## α-cristobalite SiO2(101) with 4.9 single silanols per nm², band of the bend of CH bonded to two C and Ru (the lower in wavenumber of 2 such; one mode per cell) at the reacting site after the step O-H* + Ru(EtCp)(dmpd) → O-Ru(dmpd)* + EtCpH (dmpd = 2,4-dimethylpentadienyl), 1.6 nm² cell
rev-vdW-DF2 results
remark: not checked against measurements; the product may have lower forms
absolute IR intensity A per cell (E-field perpendicular to the surface): 0.4 km/mol